Calculated properties

r²SCAN predicts that Ba$_{3}$Cd$_{5}$ [P6$_{3}$/mmc] has a resistivity at 300 K of a square wire 8 nm wide in r2SCAN, with any correction for spin-orbit coupling of 80.9 μΩ cm, a Drude lifetime of the electrons at 300 K in r2SCAN, with any correction for spin-orbit coupling of 5.4 fs, a phonon-limited resistivity at 77 K by Ziman's formula in r2SCAN, with any correction for spin-orbit coupling of 20.73 μΩ cm, a plasma energy in r2SCAN, with any correction for spin-orbit coupling of 3.22 eV, a rise of the phonon-limited resistivity with temperature at 300 K in r2SCAN, with any correction for spin-orbit coupling of 0.338 % per K and a ratio of the highest to the lowest resistivity by direction of 3.57.

an optimally tuned hybrid (PBE-based) gives magnesium metastannate [R3c] a tuned share of exact exchange at short range of 27.5 % and a spread of the Wannier function that it's tuned on of 0.90 Å².

HSEsol gives CdAsP [Pna2$_{1}$] a theoretical least direct gap of 1.93 eV, a theoretical band gap with spin-orbit coupling of 1.77 eV, a density of 4.92 g/cm³ and an energy above competing phases of 26 meV/atom.

r²SCAN predicts that MnCd [Pm-3m] has a volume of 18 Å³/atom.

r²SCAN predicts that calcium sulfite [Pnma] has a lattice thermal conductivity along a at 300 K by the Boltzmann equation in r2SCAN of 2.59 W/(m K), a lattice thermal conductivity along b at 300 K by the Boltzmann equation in r2SCAN of 3.26 W/(m K), a lattice thermal conductivity along c at 300 K by the Boltzmann equation in r2SCAN of 2.57 W/(m K), a free path beyond which half of the heat is carried at 300 K by the Boltzmann equation in r2SCAN of 11.0 nm, a mean lattice thermal conductivity with one isotope of each element at 300 K by the Boltzmann equation in r2SCAN of 2.82 W/(m K) and a share of the heat-carrying phonons' scattering that is by four-phonon collisions at 300 K by the Boltzmann equation in r2SCAN of 19.7 %.

r2SCAN+rVV10, harmonic predicts that Y$_{3}$NiSn$_{3}$ [Imm2] (element: Sn) has a lowest optical phonon at Γ (negative if imaginary) by r2SCAN of 41 cm⁻¹, a highest phonon at Γ without the LO shift by r2SCAN of 263 cm⁻¹, a lowest phonon among the waves that double the cell (negative if imaginary) by r2SCAN of 23 cm⁻¹, a most imaginary phonon (negative, or 0 if there is none) by r2SCAN of 0 cm⁻¹, a top of the phonon spectrum by r2SCAN of 266 cm⁻¹ and a mean phonon frequency by r2SCAN of 124 cm⁻¹.

r²SCAN predicts that a (11$\bar{1}$) slab of SnAsN$_{3}$ [P2$_{1}$] has a surface energy of 0.9 J/m2.

r²SCAN gives La3ZnCrS7 [P63] a shear modulus of 30 GPa and a Young's modulus of 77 GPa.

HSE06 with spin-orbit coupling predicts that La$_{4}$Ge$_{3}$ [I$\bar{4}$3d] has a band gap by HSE06 with spin-orbit coupling of 0.00 eV and an inversion energy by HSE06 (negative if inverted) of 0.19 eV.

HSE06, with r2SCAN's spin-orbit correction gives ScSbSe$_{3}$ [R3m] a theoretical band gap in the photodiode of 0.96 eV.

r²SCAN predicts that BaCu$_{2}$Al$_{3}$ [Cmcm] has a resistivity times mean free path of 32.4 10⁻¹⁶ Ω m², a resistivity times mean free path, along the best axis of 23.6 10⁻¹⁶ Ω m², a resistivity times mean free path, along the worst axis of 70.9 10⁻¹⁶ Ω m² and a spin polarisation of the current, negative for the minority spin of 0.00 %.

r²SCAN predicts that K$_{2}$Ga$_{2}$Sb$_{2}$O$_{7}$ [P$\bar{3}$m1] has a bulk modulus of 49 GPa.

r²SCAN predicts that the (110) surface of Sc3ZrCu2 [P4/mmm] has a surface energy of 1.4 J/m2.

r²SCAN predicts that Rb$_{3}$ScNb$_{2}$O$_{8}$ [P$\bar{3}$m1] has a lowest optical vibration of 36 cm⁻¹ and a width of negative permittivity between 770 and 1250 cm⁻¹ of 47.5 cm⁻¹.

r2SCAN+U predicts that AgCrO$_{4}$ [P$\bar{1}$] has a formation energy of -1.1 eV/atom.

r²SCAN predicts that Ti$_{6}$PdIn [Pm$\bar{3}$] has a largest atomic moment of 0.37 μB, a magnetisation of 0.00 T, a size of the spin polarisation at Fermi level of 0.00 % and a lead of parallel spins over the best other order of -6 meV per magnetic atom.

PBEsol, on the structure from r2SCANh, of the electrons alone, at long wavelengths predicts that Ba2InNbO6 [Fm-3m] has a refractive index in PBEsol of 2.229 and a birefringence in PBEsol of 0.000.

r²SCAN predicts that HoPtGe [Pnma] has a density of 12.57 g/cm³, an energy above competing phases of 6 meV/atom and a states at Fermi level of 0.38 per eV per atom.

linear response in PBEsol gives cubic perovskite BaNbO3 [Pm-3m] an electron-phonon coupling λ of 0.19.

r²SCAN predicts that ThHf2Co9 [R-3m] has a largest atomic moment of 1.55 μB, a magnetisation of 0.74 T, a size of the spin polarisation at Fermi level of 48 % and a lead of parallel spins over the best other order of 29 meV per magnetic atom.

Measurements on Tl4SnSe3 (tetragonal, P4/ncc) find a density of 8.25 g/cm³ (experimental density). r2SCAN+rVV10 gives Tl$_{4}$SnSe$_{3}$ [I4/mcm] a density of 8.77 g/cm³, an energy above competing phases of 35 meV/atom, a cohesive energy of 3.03 eV/atom and a states at Fermi level of 0.00 per eV per atom.

Boltzmann equation in r2SCAN+rVV10 gives ordered Mg$_{0.5}$Hg$_{0.5}$Te [I$\bar{4}$2d] (temperature: 300) a mean lattice thermal conductivity at 300 K by the Boltzmann equation in r2SCAN of 0.71 W/(m K), a lattice thermal conductivity in its worst direction at 300 K by the Boltzmann equation in r2SCAN of 0.71 W/(m K), a ratio of the best direction's lattice thermal conductivity to the worst's at 300 K by the Boltzmann equation in r2SCAN of 1.02, a mean width of the phonons, as a share of their frequency, at 300 K by the Boltzmann equation in r2SCAN of 4.92 % and a share of the lattice thermal conductivity that is tunnelling between modes at 300 K by the Boltzmann equation in r2SCAN of 11.88 %.

Boltzmann equation in r2SCAN+rVV10 predicts that AgHg2InSe4 [I-42m] (temperature: 300) has a mean width of the phonons, as a share of their frequency, in r2SCAN with dispersion forces at 300 K of 10.1 %.

r2SCAN+rVV10 gives a (010) slab of Cs$_{5}$ReO$_{6}$ [C2/m] a surface energy of 0.3 J/m2.